LAK on r²SCAN geometries predicts that a Ga atom (bonded to 5 O; to 4 O without the defect; 2.44 Å from the defect) at interstitial H (charge +1; as a hydroxyl; nearest metals Ga at 2.4 Å, In at 2.7 Å, Ga at 2.8 Å, Zn at 2.9 Å and In at 3.5 Å) in amorphous InGaZnO4 of low density (5.53 g/cm³) (remark: such values missed their lab check; a learned potential made the glass) has a NQCC C_Q for Ga-71 of 32.9 MHz.